rhombohedral LaBiFe2O6 (No. 146) (+0.8% biaxial strain parallel to (0001)) was studied in PBEsol (remark: doubtful), where its average volume per atom equals 11.4 Å³/atom.
Within Stillinger-Weber (force field), rhombohedral ordered Hg0.5Zn0.5Se (No. 160) (+0.8% biaxial strain parallel to (11-20)) is found to have an average volume per atom of 25.5 Å³/atom.